Calculated properties

compound & space group & method & calculated density [g/cm3] & avg. NN distance rNN [Å] & unit-cell edge length a [Å] & length of lattice vector b [Å] & length of lattice vector c [Å] & mean Zr–neighbor distance (10 nearest neighbors) [Å] \\
\hline
TiZrGeSi3 & C222 & DFT (PBEsol) & 5.300 & 2.610 & 4.963 & 8.795 & 8.497 & 2.765 \\